DFT results

Calculations on the Na(Li) defect in antifluorite Li2O (on 1 of 16 sublattice sites) with PBE+D3 (remark: doubtful: it includes the strain energy of another functional's geometry) yield a substitution energy of 1.7 eV.
Calculations on the P(S) defect (site 2 of 4) in ordered In0.25Ga0.75S in #156 (on 1 of 16 sublattice sites) with DFT (LDA) (remark: doubtful: it includes the strain energy of another functional's geometry) yield a substitution energy of 1.8 eV.
With DFT-PBEsol, we obtain for the Si(Ge) defect (site 3 of 3) in a sheet of GeP (on 1 of 18 sublattice sites) a substitution energy of -0.3 eV.
Calculations on P substituting for S in Ga2SeS in P63mc (under -1.5% of biaxial strain in the (0001) plane, 1 in 8) with PET-OMat-S+D3(BJ) (machine-learned potential) yield a substitution energy of 1.7 eV.
With r2SCAN+D3(BJ), we obtain for the P(Cl) defect in ZrCl3 in #193 (on 1 of 18 sublattice sites) a substitution energy of 2.5 eV.
With DFT-PBEsol, we obtain for the As(Si) defect in ordered Si0.25Ge0.75 in #115 (on 1 of 8 sublattice sites) (remark: doubtful) a substitution energy of 0.6 eV.
Calculations on the Sn(As) defect (site 2 of 2) in In6P3As2Sb in #156 (on 1 of 6 sublattice sites) with PET-OMat-S+D3(BJ) (machine-learned potential) yield a substitution energy of 1.2 eV.
Calculations on the In(Pb) defect in PbTiO3 in #6 (on 1 of 6 sublattice sites) with MACE-MPA-0 (machine-learned potential) yield a substitution energy of 1.0 eV.
With MACE-MPA-0 (machine-learned potential), we obtain for the Sn(Zr) defect in Zr2N in #136 (on 1 of 16 sublattice sites) a substitution energy of 2.6 eV.
With DFT-PBEsol, we obtain for the S(N) defect (next to 4 In, 1 Sc and 1 Y) in ordered YSc0.5In0.5N2 in #99 (on 1 of 16 sublattice sites) a substitution energy of 0.4 eV.
Calculations on the Zr(La) defect in LaYCu2Sb4 in #99 (on 1 of 4 sublattice sites) with DFT-PBEsol yield a substitution energy of 1.7 eV.
With MACE-MPA-0 (machine-learned potential), we obtain for the B(Si) defect (site 2 of 2) in ordered Ge0.5Si2.5N4 in #82 (on 1 of 20 sublattice sites) a substitution energy of 2.4 eV.
Calculations on the Cu(Li) defect in LiCo2O4 in #74 (on 1 of 4 sublattice sites) with DFT-r2SCAN (remark: doubtful: it includes the strain energy of another functional's geometry) yield a substitution energy of 2.0 eV.
With PET-MAD-S 1.6 (machine-learned potential), we obtain for the Mg(In) defect in ordered In0.5Ga0.25Al0.25Sb in #25 (on 1 of 8 sublattice sites) a substitution energy of -0.1 eV.
With DFT-PBEsol, we obtain for the S(P) defect (site 4 of 5) in B6P5As in #8 (on 1 of 15 sublattice sites) (remark: doubtful) a substitution energy of 1.5 eV.
Calculations on S substituting for O in Mg6SnPbO2 in I4/mmm (1 in 6) with DFT-PBE (remark: doubtful) yield a substitution energy of 3.0 eV.
Calculations on the Cd(Al) defect (site 4 of 4) in ordered AlSe0.75S0.25 in #156 (on 1 of 16 sublattice sites) with MACE-MPA-0+D3(BJ) (machine-learned potential) yield a substitution energy of 1.2 eV.
Calculations on the In(Pd) defect in Co2PtPdSi2 in #115 (on 1 of 4 sublattice sites) with DFT-PBE yield a substitution energy of 1.5 eV.
Calculations on the Sb(Si) defect (site 1 of 5) in SnSi5Ge5C in #6 (on 1 of 10 sublattice sites) with DFT (LDA) (remark: doubtful: it includes the strain energy of another functional's geometry) yield a substitution energy of -0.2 eV.
Calculations on Si substituting for Sb (site 2 of 2) in PtBiSb in R3 (1 in 8) with DFT-PBEsol yield a substitution energy of 0.3 eV.
With optB88-vdW, we obtain for the Au(Ru) defect in RuGe in #221 (on 1 of 16 sublattice sites) (remark: doubtful: it includes the strain energy of another functional's geometry) a substitution energy of 1.7 eV.
With r2SCAN+rVV10, we obtain for the Cd(Al) defect in ordered ScIn0.5Al0.5O3 in #146 (on 1 of 4 sublattice sites) (remark: doubtful: it includes the strain energy of another functional's geometry) a substitution energy of 7.2 eV.
Calculations on the Sn(Ti) defect in ordered Hf0.4Zr0.2Ti0.4N in #12 (on 1 of 6 sublattice sites) with PET-MAD-S 1.6 (machine-learned potential) yield a substitution energy of 5.7 eV.
With PET-OMAD-S (machine-learned potential), we obtain for the Cl(S) defect in a sheet of TaSSe (on 1 of 12 sublattice sites) a substitution energy of -0.4 eV.
With DFT-PBEsol, we obtain for the Co(Ir) defect in LiIr in #187 (on 1 of 18 sublattice sites) a substitution energy of 0.7 eV.
Calculations on the In(Ge) defect in GeSi2N4 in #9 (on 1 of 4 sublattice sites) with SevenNet-0+D3(BJ) (machine-learned potential) yield a substitution energy of 2.6 eV.
With DFT-PBEsol, we obtain for Nb substituting for W (site 1 of 3) in W3MoO12 in P4 (1 in 6) (remark: doubtful) a substitution energy of 0.4 eV.
With DFT-PBEsol, we obtain for the N(Si) defect (next to 3 Ge and 1 Si) in ordered Si0.625Ge0.375 in #215 (on 1 of 20 sublattice sites) (remark: doubtful) a substitution energy of 1.5 eV.
With DFT-PBEsol, we obtain for the Te(Se) defect (site 2 of 4) in RbKSe3 in #1 (on 1 of 18 sublattice sites) a substitution energy of 0.4 eV.
Calculations on the Si(B) defect in a sheet of BN (on 1 of 16 sublattice sites) with DFT-PBEsol yield a substitution energy of 3.1 eV.
Calculations on the Ga(Mo) defect in TaMoO4 in #187 (on 1 of 4 sublattice sites) with r2SCAN+rVV10 (remark: doubtful: it includes the strain energy of another functional's geometry) yield a substitution energy of 4.1 eV.
Calculations on the Cd(Ga) defect in wurtzite GaN in #186 (on 1 of 18 sublattice sites) with DFT-PBEsol yield a substitution energy of 3.9 eV.